formula; space group; theory; V/N [A^3/atom]
Ni3PdSi4; Pm; GGA-PBE; 13.0